At the r²SCAN with independent particles and HSE06's gap level, molybdenum ditelluride (MoTe2) in R3m (gap: HSE06, wavelength: 2000, thickness: 500) shows a polarization-dependent absorption edge shift of 0.03 eV, an α at λ = 2000 nm of 0.00 per μm, a maximum theoretical power conversion efficiency (PCE) of a solar absorber layer 500 nm thick of 13.3 % and an independent-particle electronic dielectric constant of 16.52. Experiment gives MoTe2 (2H, P63/mmc) an electronic permittivity of 8.4 (along c, 77 K, derived from reflectance at 1.6 um, liquid-nitrogen temperature).

At the r²SCAN+rVV10 with independent particles and HSE06's gap level, MgV2S4 in Pnnm shows a polarization-dependent absorption edge shift of 0.28 eV, an independent-particle electronic dielectric constant of 11.55 and an α at λ = 589 nm of 27.14 per μm.

At the r²SCAN with independent particles and HSE06's gap level, ZnSi7As2 in I-4m2 shows a polarization-dependent absorption edge shift of 0.22 eV, an independent-particle electronic dielectric constant of 10.95, a maximum theoretical power conversion efficiency (PCE) of a solar absorber layer 500 nm thick of 13.1 % and an α at λ = 589 nm of 2.68 per μm.

At the r²SCAN+rVV10 with independent particles and HSE06's gap level, PtSnSe in R3 (gap: HSE06, wavelength: 589, thickness: 500) shows a polarization-dependent absorption edge shift of 0.00 eV, an α at λ = 589 nm of 30.89 per μm, a maximum theoretical power conversion efficiency (PCE) of a solar absorber layer 500 nm thick of 21.8 % and an independent-particle electronic dielectric constant of 18.91.

At the r²SCAN+U with independent particles and HSE06's gap level, Nb2V4O9 in P-3c1 (gap: HSE06, wavelength: 633, thickness: 200) shows a polarization-dependent absorption edge shift of 0.08 eV, an α at λ = 633 nm of 34.68 per μm, a maximum theoretical power conversion efficiency (PCE) of a solar absorber layer 200 nm thick of 29.9 % and an independent-particle electronic dielectric constant of 9.69.

At the r²SCAN with independent particles and HSE06's gap level, CsB3Se5 in P21/c (gap: HSE06, wavelength: 589, thickness: 500) shows a polarization-dependent absorption edge shift of 0.21 eV, an α at λ = 589 nm of 0.00 per μm, a maximum theoretical power conversion efficiency (PCE) of a solar absorber layer 500 nm thick of 1.5 %, an independent-particle electronic dielectric constant of 5.28 and an Abbe coefficient of 17.5.

According to r²SCAN+rVV10 with independent particles and HSE06's gap, titanium pyrophosphate (TiP2O7) in Pc (gap: HSE06, wavelength: 589, thickness: 500) has a polarization-dependent absorption edge shift of 0.19 eV, an α at λ = 589 nm of 0.00 per μm, a maximum theoretical power conversion efficiency (PCE) of a solar absorber layer 500 nm thick of 0.0 %, an independent-particle electronic dielectric constant of 2.85 and an Abbe coefficient of 38.6.

At the r²SCAN with independent particles and HSE06's gap level, In2TaNbO6 in R3 shows a polarization-dependent absorption edge shift of 0.08 eV, an independent-particle electronic dielectric constant of 4.76, a maximum theoretical power conversion efficiency (PCE) of a solar absorber layer 500 nm thick of 4.2 % and an α at λ = 589 nm of 0.00 per μm.

According to r²SCAN+rVV10 with independent particles and HSE06's gap, Mg2TeS in R3m has a polarization-dependent absorption edge shift of 0.22 eV, an independent-particle electronic dielectric constant of 4.69, a maximum theoretical power conversion efficiency (PCE) of a solar absorber layer 500 nm thick of 6.2 % and an α at λ = 589 nm of 0.00 per μm.

According to r²SCAN with independent particles and HSE06's gap, MnScGaS4 in Pnma (gap: HSE06, wavelength: 589, thickness: 500) has a polarization-dependent absorption edge shift of 0.22 eV, an α at λ = 589 nm of 0.00 per μm, a maximum theoretical power conversion efficiency (PCE) of a solar absorber layer 500 nm thick of 6.6 % and an independent-particle electronic dielectric constant of 6.09.

According to r²SCAN with independent particles and r²SCANh's gap, bismuth pyrotitanate (Bi2Ti2O7) in P32 (gap: own, wavelength: 589, thickness: 500) has a polarization-dependent absorption edge shift of 0.00 eV, an α at λ = 589 nm of 0.00 per μm, a maximum theoretical power conversion efficiency (PCE) of a solar absorber layer 500 nm thick of 0.4 %, an independent-particle electronic dielectric constant of 5.95 and an Abbe coefficient of 15.2.

According to r²SCAN with independent particles and HSE06's gap, Rb4Hf4Ge3O16 in P1 (gap: HSE06, wavelength: 420, thickness: 500) has a polarization-dependent absorption edge shift of 0.09 eV, an α at λ = 420 nm of 0.00 per μm, a maximum theoretical power conversion efficiency (PCE) of a solar absorber layer 500 nm thick of 0.0 %, an independent-particle electronic dielectric constant of 2.64 and an Abbe coefficient of 42.7.